Simulation summary

crystal & system & method & remark & smallest bonded W–W distance [Å] & longest W–W bond length [Å] & d(W–Cl_ads) [Å] \\
\hline
bare W(110) & surface W atom (bonded to 10 W, and to 2 Cl of the adsorbate; 0.1 Å above the adsorbate-free surface's top heavy atom) beside reacted PCl3 (split into P (on W) and 3 × Cl (on W)), coverage 0.88 per nm² & r²SCAN+rVV10 & other products may be lower & 2.74 & 3.16 & 2.60 \\